Calculated properties

## Mn-doped Si (Fd-3m, 7.7×10²⁰ cm⁻³, 1.56 at.% substitutional Mn), periodic array of neutral dopants, at the undoped r2SCAN lattice, site symmetry -43m, no spin-orbit coupling
LAK on r2SCAN geometries results
remark: not checked against measurements; the valence band edge is ill-defined
calculated mean energy of the lowest majority-spin impurity band in the gap above the valence band edge: 0.30 eV
calculated low-energy edge of the first majority-channel impurity band in the forbidden gap, referenced to the valence band edge: 0.16 eV
calculated E_IB,top − E_VBM for the lowest majority-spin in-gap impurity band: 0.81 eV
electron occupancy of the lowest spin-up (majority) impurity band in the gap: 88 %
localization on Mn of the lowest majority-spin impurity band in the gap: 34 %
weight on atoms neighboring Mn of the lowest majority-spin impurity band in the band gap: 28 %